Simulation summary

| Crystal | Symmetry | Theory | Result |
|---|---|---|---|
| Al2B3N5 | No. 44 | DFT-r2SCAN | lattice constant a 2.759 Å; lattice constant b 13.72 Å; lattice constant c 4.001 Å; density 3.429 g/cm³; mean distance to the nearest neighbour 1.638 Å; shortest distance from N to its first shell of neighbours 1.580 Å |
| YLuSi2O7 | No. 5 | DFT-r2SCAN | lattice constant a 6.824 Å; lattice constant b 8.901 Å; lattice constant c 4.727 Å; density 5.106 g/cm³; mean distance to the nearest neighbour 1.735 Å; β of the conventional cell 101.9 ° |
| MgIn2Se4 | No. 111 | DFT-HSE06 | lattice constant a 5.821 Å; lattice constant c 5.962 Å; density 4.685 g/cm³; mean distance to the nearest neighbour 2.593 Å |
| CsPSSe2 | No. 71 | DFT-HSE06 | lattice constant a 7.534 Å; lattice constant b 9.636 Å; lattice constant c 9.891 Å; density 3.273 g/cm³; mean distance to the nearest neighbour 2.474 Å; shortest distance from S to its first shell of neighbours 2.141 Å |